formula & space group & system & functional & remark & result \\
\hline
TeMoO6 & - & sheet, on the lattice of WMoO6 & DFT (LDA) & doubtful & average DOS within approximately ±0.2 eV of the Fermi level 0.173 states/eV per atom \\
Al1 N3 Sc2 & No. 139 & - & DFT-PBEsol & - & C44 182.9 GPa; Poisson's ratio (Hill) 0.195; longitudinal sound speed in the polycrystalline material 10.18 km s⁻¹; shear sound speed (polycrystalline) 6.264 km s⁻¹; Debye temperature from elastic wave velocities 943.5 K \\
Cd1 Hg5 Te6 & No. 157 & - & MACE-MPA-0 (machine-learned potential) & - & cell volume per atom 37 Å^3/atom \\
Ba1 Fe1 La1 O6 Ti1 & No. 216 & - & DFT-PBEsol & - & average DOS within approximately ±0.2 eV of the Fermi level 0.418 states/eV per atom; spin polarization P close to the Fermi level -99.92 %; maximum local spin moment 0.932 Bohr magnetons \\
O6 Pb2 Sb1 Ta1 & No. 38 & - & SevenNet-0 (machine-learned potential) & - & frequency of the lowest Γ-point optical mode (negative values denote imaginary frequencies) -67.25 1/cm \\
Co3 Fe2 Ni1 & No. 8 & +0.75% biaxial strain parallel to (100) & SevenNet-0 (machine-learned potential) & - & cell volume per atom 11 Å^3/atom \\
Y6GaAlN8 & C2/m & - & PET-MAD-S 1.6+D3(BJ) (machine-learned potential) & without LO-TO splitting & highest-frequency Γ mode without LO–TO splitting 625 1/cm \\
RbMgF3 & Pm-3m & on the lattice of KMgF3 & WC & - & VRH shear modulus G 53.14 GPa; Young's modulus (Voigt–Reuss–Hill average) 132.8 GPa; C11 156.1 GPa; C12 54.18 GPa; C44 54.64 GPa \\